DFT results

Compound; Symmetry; Method; Remark; Highest optical phonon frequency at Γ [cm⁻¹]
hexagonal CuMgO₂; P6̄m2, #187; MACE-MPA-0 (machine-learned potential); without LO-TO splitting; 496